Calculated properties

Compound & Space group & Case & Method & Magnetization M [μ_B/atom] \\
\hline
ordered PbMnS0.5Te1.5 & C2/m, no. 12 & constrained to the Pb2Cd2STe3 lattice & LDA & 1.2 \\